DFT results

| Formula | Functional | Remark | Result |
|---|---|---|---|
| MoI* dissociation to Mo* and I* on the Mo(110) surface | harmonic transition-state theory on optB88-vdW//rev-vdW-DF2 | the same calculation in rev-vdW-DF2 missed its lab check on barriers | log10 of the rate constant of the forward reaction in s⁻¹ at 200 °C 10.8; log10 of the rate constant of the forward reaction in s⁻¹ at 300 °C 11.1; log10 of the rate constant of the forward reaction in s⁻¹ at 400 °C 11.2; 300 °C reverse rate constant per site at unit coverages, log10(k/s⁻¹) 10.1 |
| surface step CH2C(O)O* + O* → CHC(O)O* + OH* on the (10-15) face of ruthenium | harmonic transition-state theory on optB88-vdW//rev-vdW-DF2 | the same calculation in rev-vdW-DF2 missed its lab check on barriers | log10 of the site-normalized forward rate constant in s⁻¹ at unit coverages, 200 °C -2.7; log10 of the site-normalized forward rate constant in s⁻¹ at unit coverages, 300 °C 0.1; log10 of the site-normalized forward rate constant in s⁻¹ at unit coverages, 400 °C 2.1; 300 °C reverse rate constant per site at unit coverages, log10(k/s⁻¹) 3.3 |